Relaxed structures from a DFT study of a free-standing 1.24 nm thick (111) film of TiSi2 (Fddd); with a the shortest axis and c the longest, 20 atomic layers, both faces Si-terminated and cut 0.28 Å above the next Si layer, with 4.4 Cl atoms/nm² adsorbed in an ordered layer on the top face

They can include metastable forms, forms that only their symmetry keeps from distorting, and reference structures, such as a clean host or a free molecule. Many lattices were held, and may come from another functional.

A film (1 Cl, 14 Si and 6 Ti atoms), relaxed in PBEsol:
21
Lattice="4.7607 0 0 1.2005 4.7371 0 0 0 26.4" pbc="T T F"
Si 3.247 3.537 7.535
Si 3.58 1.167 7.85
Si 1.184 3.259 8.794
Ti 1.204 0.736 9.023
Ti 3.635 2.657 10.027
Si 3.613 0.152 10.273
Si 1.265 2.06 11.218
Si 2.392 4.294 11.489
Si 3.59 1.455 12.422
Ti 4.786 3.675 12.76
Ti 1.209 0.855 13.665
Si 2.429 3.051 13.958
Si 3.613 0.275 14.929
Si 4.761 2.508 15.193
Si 2.397 4.387 16.013
Ti 2.394 1.883 16.501
Ti 4.754 3.765 17.41
Si 4.829 1.189 17.656
Si 2.367 3.577 18.415
Si 2.441 0.888 18.899
Cl 4.801 2.621 19.755

A film (1 Cl, 14 Si and 6 Ti atoms), relaxed in PBEsol:
21
Lattice="4.7607 0 0 1.2005 4.7371 0 0 0 26.4" pbc="T T F"
Si 3.27 3.549 7.544
Si 3.611 1.185 7.865
Si 1.208 3.284 8.804
Ti 1.237 0.758 9.037
Ti 3.662 2.689 10.04
Si 3.646 0.18 10.284
Si 1.292 2.094 11.227
Si 2.42 4.329 11.508
Si 3.611 1.491 12.446
Ti 4.81 3.708 12.767
Ti 1.232 0.897 13.688
Si 2.451 3.102 13.979
Si 3.625 0.297 14.952
Si 4.775 2.526 15.214
Si 2.371 4.472 16.075
Ti 2.407 1.956 16.521
Ti 4.813 3.825 17.368
Si 4.829 1.306 17.717
Si 2.416 3.588 18.433
Si 2.556 0.869 18.795
Cl 2.565 1.49 20.778

A film (1 Cl, 14 Si and 6 Ti atoms), relaxed in r2SCAN:
21
Lattice="4.7607 0 0 1.2005 4.7371 0 0 0 26.4" pbc="T T F"
Si 3.156 3.49 7.491
Si 3.638 1.206 7.812
Si 1.199 3.293 8.839
Ti 1.247 0.762 8.998
Ti 3.652 2.703 10.018
Si 3.638 0.195 10.245
Si 1.293 2.091 11.218
Si 2.406 4.332 11.493
Si 3.592 1.5 12.429
Ti 4.81 3.713 12.764
Ti 1.224 0.9 13.681
Si 2.466 3.101 13.987
Si 3.633 0.298 14.965
Si 4.768 2.53 15.217
Si 2.363 4.486 16.077
Ti 2.417 1.966 16.559
Ti 4.815 3.817 17.376
Si 4.847 1.289 17.751
Si 2.425 3.654 18.434
Si 2.575 0.876 18.844
Cl 2.639 1.395 20.842

A film (1 Cl, 14 Si and 6 Ti atoms), relaxed in PBEsol:
21
Lattice="4.7607 0 0 1.2005 4.7371 0 0 0 26.4" pbc="T T F"
Si 3.244 3.568 7.511
Si 3.593 1.2 7.842
Si 1.189 3.312 8.781
Ti 1.22 0.785 9.006
Ti 3.642 2.715 10.008
Si 3.627 0.208 10.261
Si 1.272 2.116 11.199
Si 2.399 4.355 11.471
Si 3.581 1.528 12.423
Ti 4.795 3.737 12.737
Ti 1.197 0.93 13.638
Si 2.425 3.134 13.964
Si 3.591 0.333 14.9
Si 4.762 2.558 15.193
Si 2.371 4.488 16.076
Ti 2.405 1.965 16.451
Ti 4.689 3.848 17.408
Si 4.773 1.278 17.61
Si 2.298 3.454 18.543
Si 2.123 0.928 18.815
Cl 5.403 3.524 19.979

A film (1 Cl, 14 Si and 6 Ti atoms), relaxed in r2SCAN:
21
Lattice="4.7607 0 0 1.2005 4.7371 0 0 0 26.4" pbc="T T F"
Si 3.058 3.522 7.423
Si 3.541 1.231 7.747
Si 1.11 3.333 8.779
Ti 1.152 0.802 8.926
Ti 3.566 2.738 9.947
Si 3.545 0.234 10.18
Si 1.208 2.123 11.15
Si 2.318 4.361 11.42
Si 3.504 1.543 12.372
Ti 4.723 3.752 12.689
Ti 1.138 0.934 13.596
Si 2.375 3.142 13.936
Si 3.537 0.332 14.882
Si 4.707 2.548 15.152
Si 2.309 4.541 16.044
Ti 2.363 2.023 16.497
Ti 4.676 3.828 17.3
Si 4.767 1.246 17.714
Si 2.338 0.841 18.721
Si 2.224 3.541 18.659
Cl 1.678 3.346 20.683
